DFT (r2SCAN) run on CuZn6Ga2 in Immm finished: width of hyperbolic range = 0.00 eV, mean interband ε2 from 800 to 2500 nm = 37
DFT (r2SCAN) run on ordered Ba0.25Sr0.75Mg2 in R3m, rhombohedral finished: width of hyperbolic range = 0.00 eV, mean interband ε2 from 800 to 2500 nm = 39
DFT (r2SCAN) run on TaMoGa in I4mm finished: width of hyperbolic range = 0.00 eV, mean interband ε2 from 800 to 2500 nm = 27
DFT (r2SCAN) run on Au2BiP2 in Cmcm, orthorhombic finished: width of hyperbolic range = 0.00 eV, mean interband ε2 from 800 to 2500 nm = 32